Formula  Space group  Method  Result
tetragonal intermetallic CaYIr2  P4/mmm  DFT-PBEsol  K_0 111 GPa
CsKCu2Cd2S4  Cmm2  LDA+U  volume per atom 23.5 Å³ per atom
monoclinic Sr4O3F2  C2/m  DFT-PBEsol  polycrystalline shear modulus in the Voigt-Reuss-Hill approximation 31.76 GPa; E_Hill 82.27 GPa; Poisson's ratio (Hill) 0.295; v_L (polycrystal) 5.020 km s⁻¹; polycrystalline shear wave velocity 2.706 km s⁻¹
YLu3Ni4Sb4  P-43m  r²SCAN+rVV10  m_h* (harmonic average over directions) 0.219 m₀; excess enthalpy over a mechanical mixture of F-43m YNiSb and F-43m LuNiSb 2.721 meV atom⁻¹